LAK with a full core hole on r2SCAN geometries gives an O atom (neighbours Ga at 1.95 Å (which has 4 O), Ga at 2.00 Å (4 O), In at 2.07 Å (4 O), Zn at 2.11 Å (5 O); 2.44 Å from the defect) at an O vacancy (charge +2; the missing O was bonded to 2 In, 1 Ga and 1 Zn; nearest metals Zn at 2.0 Å, In at 2.4 Å, Ga at 2.6 Å, In at 2.8 Å and Zn at 3.2 Å) in amorphous InGaZnO4 (cooled at 3 K/ps) (remark: such values missed their lab check; a learned potential made the glass) a shift of the onset of the O K-edge absorption (relative to the same atom without the defect) of 0.64 eV and a shift of the centroid of the O K-edge absorption (relative to the same atom without the defect) of -0.04 eV.
r2SCAN with half a core hole gives an O atom (neighbours Zn at 1.94 Å (which has 3 O), Ga at 1.94 Å (4 O), Ga at 1.97 Å (4 O), Zn at 2.37 Å (4 O); 2.0 Å from the defect) at an O vacancy (charge +2; the missing O was bonded to 2 Ga and 1 Zn; nearest metals Ga at 1.6 Å, Ga at 2.0 Å, Zn at 2.4 Å, Ga at 3.3 Å and Zn at 3.3 Å) in amorphous mixed oxide of indium, gallium and zinc in the atomic proportions 1:3:6 (remark: such values missed their lab check; a learned potential made the glass; includes a lasting rearrangement of the glass) a shift of the onset of the O K-edge absorption (relative to the same atom without the defect) of 0.00 eV and a shift of the centroid of the O K-edge absorption (relative to the same atom without the defect) of -0.76 eV.
LAK with a full core hole on r2SCAN geometries gives an O atom (of a hydroxyl; neighbours In at 2.18 Å (which has 6 O), In at 2.21 Å (6 O), In at 2.44 Å (6 O); H at 0.994 Å; 0.99 Å from the defect) at interstitial H (charge +1; as a hydroxyl; nearest metals Zn at 2.2 Å, In at 2.4 Å, In at 2.6 Å, Ga at 2.6 Å and In at 2.9 Å) in amorphous mixed oxide of indium, gallium and zinc in the atomic proportions 3:1:1 (remark: such values missed their lab check; a learned potential made the glass) a shift of the onset of the O K-edge absorption (relative to the same atom without the defect) of 1.97 eV and a shift of the centroid of the O K-edge absorption (relative to the same atom without the defect) of 1.24 eV.
LAK with a full core hole on r2SCAN geometries predicts that an O atom (neighbours Ga at 1.82 Å (which has 4 O), In at 2.08 Å (4 O), In at 2.17 Å (5 O); 2.42 Å from the defect) at an O vacancy (charge +2; the missing O was bonded to 3 In and 1 Ga; nearest metals Ga at 2.2 Å, In at 2.3 Å, In at 2.8 Å and Ga at 3.9 Å) in amorphous In-Ga-Zn oxide (In:Ga:Zn = 10:1:1) (remark: such values missed their lab check; a learned potential made the glass; includes a lasting rearrangement of the glass) has a shift of the onset of the O K-edge absorption (relative to the same atom without the defect) of -0.24 eV and a shift of the centroid of the O K-edge absorption (relative to the same atom without the defect) of -0.28 eV.
r2SCAN with a full core hole gives an O atom (neighbours Ga at 1.93 Å (which has 4 O), In at 2.20 Å (5 O), In at 2.37 Å (5 O), In at 2.42 Å (6 O); 3.18 Å from the defect) at an O vacancy (charge 0; the missing O was bonded to 2 In and 2 Ga; nearest metals Ga at 1.7 Å, In at 2.3 Å, Ga at 2.4 Å, In at 2.5 Å and Ga at 3.5 Å) in amorphous In-Ga mixed oxide with a molar In-to-Ga ratio of 3:1 (remark: such values missed their lab check; a learned potential made the glass; the structure isn't a minimum in HSE06; it may ionize in a larger cell) a shift of the onset of the O K-edge absorption (relative to the same atom without the defect) of 0.65 eV and a shift of the centroid of the O K-edge absorption (relative to the same atom without the defect) of -0.16 eV.
r2SCAN with half a core hole predicts that an O atom (neighbours Ga at 1.90 Å (which has 4 O), Ga at 1.94 Å (4 O), Zn at 2.00 Å (4 O); 1.95 Å from the defect) at an O vacancy (charge +2; the missing O was bonded to 2 Ga and 1 Zn; nearest metals Zn at 1.8 Å, Ga at 2.1 Å, Ga at 2.6 Å, Zn at 3.0 Å and Ga at 3.3 Å) in amorphous Ga-Zn oxide (Ga:Zn = 2:1) (remark: such values missed their lab check; a learned potential made the glass) has a shift of the onset of the O K-edge absorption (relative to the same atom without the defect) of 0.09 eV and a shift of the centroid of the O K-edge absorption (relative to the same atom without the defect) of 0.15 eV.
LAK with a full core hole on r2SCAN geometries predicts that an O atom (of a hydroxyl; neighbours Zn at 2.02 Å (which has 4 O), Zn at 2.04 Å (4 O), Zn at 2.20 Å (5 O); H at 0.972 Å; 0.97 Å from the defect) at interstitial H (charge +1; as a hydroxyl; nearest metals Zn at 2.4 Å, Zn at 2.4 Å, Zn at 2.6 Å, Zn at 2.7 Å and Zn at 2.7 Å) in amorphous In-Zn mixed oxide with a molar In-to-Zn ratio of 1:5 (remark: such values missed their lab check; a learned potential made the glass) has a shift of the onset of the O K-edge absorption (relative to the same atom without the defect) of 1.82 eV and a shift of the centroid of the O K-edge absorption (relative to the same atom without the defect) of 0.70 eV.
r2SCAN with half a core hole predicts that an O atom (neighbours Ga at 1.86 Å (which has 4 O), Zn at 1.97 Å (4 O), Zn at 2.01 Å (4 O), Zn at 2.34 Å (4 O); 1.54 Å from the defect) at an O vacancy (charge +2; the missing O was bonded to 2 Ga and 2 Zn; nearest metals Zn at 1.6 Å, Zn at 2.1 Å, Ga at 2.4 Å, Ga at 2.9 Å and Zn at 3.1 Å) in amorphous Ga-Zn mixed oxide with a molar Ga-to-Zn ratio of 1:2 (remark: such values missed their lab check; a learned potential made the glass; includes a lasting rearrangement of the glass) has a shift of the onset of the O K-edge absorption (relative to the same atom without the defect) of 0.64 eV and a shift of the centroid of the O K-edge absorption (relative to the same atom without the defect) of -0.19 eV.
r2SCAN with a full core hole gives an O atom (neighbours In at 2.16 Å (which has 6 O), In at 2.17 Å (6 O), In at 2.19 Å (5 O), In at 2.20 Å (5 O); 2.98 Å from the defect) at an O vacancy (charge +2; the missing O was bonded to 2 In and 2 Zn; nearest metals In at 2.3 Å, In at 2.6 Å, Zn at 2.7 Å, Zn at 3.0 Å and Zn at 3.1 Å) in amorphous mixed oxide of indium, gallium and zinc in the atomic proportions 2:1:3 (remark: such values missed their lab check; a learned potential made the glass) a shift of the onset of the O K-edge absorption (relative to the same atom without the defect) of -0.22 eV and a shift of the centroid of the O K-edge absorption (relative to the same atom without the defect) of 0.03 eV.
LAK with a full core hole on r2SCAN geometries predicts that an O atom (of a hydroxyl; neighbours In at 2.12 Å (which has 5 O), In at 2.14 Å (5 O); H at 0.981 Å; 0.98 Å from the defect) at interstitial H (charge +1; as a hydroxyl; nearest metals In at 2.6 Å, In at 2.7 Å, In at 2.7 Å, Zn at 2.9 Å and Ga at 3.0 Å) in amorphous In-Ga-Zn oxide (In:Ga:Zn = 3:1:2) (remark: such values missed their lab check; a learned potential made the glass; the structure isn't a minimum in HSE06) has a shift of the onset of the O K-edge absorption (relative to the same atom without the defect) of 1.99 eV and a shift of the centroid of the O K-edge absorption (relative to the same atom without the defect) of 1.20 eV.
r2SCAN with half a core hole gives an O atom (of a hydroxyl; neighbours Ga at 1.89 Å (which has 5 O), In at 2.10 Å (6 O), Zn at 2.27 Å (5 O); H at 0.990 Å; 0.99 Å from the defect) at interstitial H (charge +1; as a hydroxyl; nearest metals Ga at 2.4 Å, Ga at 2.5 Å, Ga at 2.6 Å, In at 2.8 Å and Zn at 2.8 Å) in amorphous mixed oxide of indium, gallium and zinc in the atomic proportions 2:3:1 (remark: such values missed their lab check; a learned potential made the glass) a shift of the onset of the O K-edge absorption (relative to the same atom without the defect) of 1.47 eV and a shift of the centroid of the O K-edge absorption (relative to the same atom without the defect) of 1.35 eV.
r2SCAN with half a core hole gives an O atom (neighbours Ga at 2.04 Å (which has 5 O), Zn at 2.06 Å (4 O), In at 2.11 Å (4 O), In at 2.26 Å (6 O); 2.77 Å from the defect) at an O vacancy (charge +2; the missing O was bonded to 1 In, 1 Ga and 1 Zn; nearest metals In at 2.3 Å, Zn at 2.7 Å, Zn at 2.7 Å, Ga at 3.2 Å and Ga at 3.4 Å) in amorphous mixed oxide of indium, gallium and zinc in the atomic proportions 4:2:3 (remark: such values missed their lab check; a learned potential made the glass; includes a lasting rearrangement of the glass) a shift of the onset of the O K-edge absorption (relative to the same atom without the defect) of -1.12 eV and a shift of the centroid of the O K-edge absorption (relative to the same atom without the defect) of -0.32 eV.